compound	symmetry	system	method	result	experiment
PbSnBr6	R3, no. 146	-	PBE+D3(BJ)	harmonic mean of the directional hole effective masses 1.564 m_0; Voigt–Reuss–Hill shear modulus 5.43 GPa; Hill Young's modulus E_H 14.10 GPa; elastic modulus C11 21.61 GPa; elastic modulus C12 11.30 GPa	-
Sr2HfSnO6	Fm-3m	-	DFT (r2SCAN)	CBM effective mass 0.36 m_0	-
PdNiSi2	P21, no. 4	(010) plane strained biaxially by +1%, remaining dimensions unchanged	DFT (PBE)	average nearest-neighbor distance 2.438 Å; minimum distance from Pd to its nearest neighbors 2.449 Å; distance from palladium to the furthest atom in its first coordination sphere 3.075 Å	-
NiW	P4/mmm, no. 123	-	DFT (PBE)	B_0 262 GPa	-
Pb6S5Se	P-3m1, no. 164	ε_biax = +1.5% in the (0001) plane	CHGNet 0.3.0 (machine-learned potential)	energy difference ΔE with respect to the unstrained lattice 1.059 meV per atom; direction-averaged in-plane stress σ_ip (positive for tension) 0.387 GPa	-
GaGe2SbTe5	P3m1, no. 156	ε_biax = +0.75% in the (0001) plane	rVV10	a 4.308 Å; unit-cell parameter c 16.88 Å; density 5.967 g/cm^3; average nearest-neighbor distance 2.976 Å; minimum distance from Ge to its nearest neighbors 2.974 Å; distance from germanium to the furthest atom in its first coordination sphere 3.092 Å	-
elpasolite cesium lithium lanthanum chloride	Fm-3m, no. 225	-	DFT (r2SCAN)	enthalpy of formation -2.47 eV/atom	-
B2 ZnRh	-	-	PET-OMat-S (machine-learned potential)	B_0 166 GPa	-
hexagonal GST147	-	-	rev-vdW-DF2	enthalpy of formation -0.12 eV/atom	formation enthalpy -135.32 kJ/mol, or -0.11687 eV/atom (layered tetradymite-like, 298 K, silver-saturated, extrapolated from 455-505 K, EMF of galvanic cells)
Sc5InN6	P2/m, no. 10	ε_biax = +1.6% in the (001) plane	DFT (PBE)	harmonic mean of the directional hole effective masses 0.443 m_0; energy difference ΔE with respect to the unstrained lattice 8.160 meV per atom; direction-averaged in-plane stress σ_ip (positive for tension) 6.778 GPa	-
Cd3Se2Te	Cmc21	-3.6% uniaxial strain along [100], other dimensions held	DFT (r2SCAN)	calculated minimum direct band gap 1.101 eV	-
Bi2RuFeO6	R3, no. 146	-	CHGNet 0.3.0 (machine-learned potential)	mean atomic volume 13.1 Å³/atom	-